Simulation summary

orthorhombic Ti$_4$FeBSi in Cmc2$_1$, #36 / DFT (PBE) / lattice constant a 11.82 Å / lattice constant b 8.105 Å / lattice constant c 7.878 Å